(0001) BaNi3V2O8(OH)2 surface (R-3m), outermost layer half a layer of BaO2, subsurface H by r2SCAN+U -> outward relaxation of surface O atoms relative to the slab center -0.06 Å, outward relaxation of surface Ba atoms relative to the slab center -0.38 Å
Hg2BeTe3 (Cmc2_1), Li_Be center by hybrid DFT (HSE06) -> acceptor level (0/-) above E_v 0.02 eV, acceptor level (0/-) below E_c 1.20 eV
RbBe2P3O10 (C2/c), Cu_Be center by r2SCAN with HSE06 band edges -> number of unpaired electrons per defect of charge +1 2, number of unpaired electrons per defect of charge 0 1, number of unpaired electrons per defect of charge -1 0.00
(001) C3H12Li2N6O7S surface (C2/c), outermost layer half a layer of H, subsurface half a layer of H, HON, H, N, Li, H2O, C3O3N2S, H2O, Li, N, H, HON and 2 H, from the bulk band edges by r2SCAN+rVV10 -> CBM depth below vacuum 0.39 eV
Th5Bi3 (P63/mcm), (10-10) surface, ending in Bi over Th by r2SCAN+rVV10 -> direction-averaged surface stress (tensile positive) 2.4 N/m
(001) Ga2SnSe4 surface (Cccm), outermost layer half a layer of Sn, subsurface Se by r2SCAN+rVV10 -> surface formation energy 0.28 J/m²
CaLaFeSbO6 (P1), (1-11) surface, ending in O over O and La, from the bulk band edges by r2SCAN+U -> ionization energy 4.25 eV
(110) Cu2SiSe3 surface (Cmc2_1), outermost layer CuSiSe2, subsurface Cu2Se2, from the bulk band edges by DFT (r2SCAN) -> ionization energy 5.05 eV
LBGO (P3_1), Be_B center by r2SCAN with HSE06 band edges -> PL FWHM (300 K, electron capture, initial charge 0) 0.88 eV
(100) HfCuGe surface (Pnma), outermost layer Hf, subsurface Cu by DFT (r2SCAN) -> direction-averaged surface stress (tensile positive) -0.6 N/m
(100) Ba2YAlO5 surface (P2_1/c), outermost layer O, subsurface Ba, from the bulk band edges by hybrid DFT (HSE06) -> CBM depth below vacuum 1.33 eV
chalcopyrite magnesium silicon arsenide, V_Si center by r2SCAN with HSE06 band edges (remark: further charges may be stable) -> number of unpaired electrons per defect of charge +2 0.00, number of unpaired electrons per defect of charge +1 1, number of unpaired electrons per defect of charge 0 0.00, number of unpaired electrons per defect of charge -3 1